{"compound": "halite-structured ZnO with a cation-site Na occupancy of 4.17% and compensating oxygen vacancies making up 2.08% of the O sublattice", "system": "0 GPa, Zn₄₆Na₂O₄₇ quasirandom supercell, single configuration", "method": "r2SCAN+rVV10", "average volume per cation [Å3]": 19.37}